Calculated properties

Te4TiZr (space group P2/m), +3.6% shear strain between [010] and [100]
functional: HSE06+D3(BJ)
remark: without LO-TO splitting
ω_max(Γ): 284 cm⁻¹

Ag2InGaSe4 (space group I-42m)
functional: SevenNet-l3i5 (machine-learned potential)
bulk modulus: 46 GPa

CoNi4Pt (space group P2/m)
functional: HSE06
remark: doubtful: it relaxed to a cell whose proportions differ from the given one's by over 8%
calculated band gap: 0.0 eV

LuScCS (space group R3m)
functional: PBEsol
bulk modulus: 124 GPa

ZnMoO4 (zinc molybdate) (space group I4_1/a)
functional: PBEsol
average electron effective mass: 1.02 mₑ

Hg2Zn3S2Te3 (space group Imm2), -2% uniaxial strain along [100]
functional: Stillinger-Weber (force field)
remark: without LO-TO splitting
ω_max(Γ): 421 cm⁻¹

Mg3Hf4Zr2 (space group P-1), at 1 GPa
functional: HSE06
D(E) averaged from about 0.2 eV below to about 0.2 eV above E_F: 0.391 states/eV per atom

Zr2Pt2GaSb (space group I-42d), +0.8% uniaxial strain along [110]
functional: PBEsol
strain energy per atom: 0.702 meV per atom
tension-positive uniaxial stress: 1.387 GPa